r2SCAN run on tetragonal TaRhZn2 in P4mm, Zn_{Rh}^0, supercell size: 32 atoms finished: density of states within about 0.4 eV of the Fermi energy = 0.453 states/eV per atom
LDA run on rhombohedral PbZnTe2 in R3m, two-dimensional (2D) nanosheet, number of layers: 1 (remark: doubtful) finished: VBM depth below vacuum = 5.73 eV
HSE06 run on trigonal Pt2Al3 in P-3m1 finished: density of states within about 0.4 eV of the Fermi energy = 0.157 states/eV per atom
vdW-DF run on orthorhombic TiRh5 in Cmmm, Zr_{Ti}, on 1 of 6 sublattice sites finished: density of states within about 0.4 eV of the Fermi energy = 1.058 states/eV per atom